First-principles data

Compound, Functional, Result
Pnma BaSi2O5(100) on P63/mmc MoSe2(0001), r²SCAN+rVV10 with HSE06 band edges, ΔEv (BaSi2O5 relative to MoSe2) -0.705 eV; ΔEc (BaSi2O5 relative to MoSe2) 4.57 eV
"LaOF (100) (P4/nmm)/WSe2 (0001) (P63/mmc) heterojunction, fit 2", r²SCAN+rVV10 with HSE06 band edges, ΔEv (LaOF relative to WSe2) -0.954 eV; ΔEc (LaOF relative to WSe2) 4.02 eV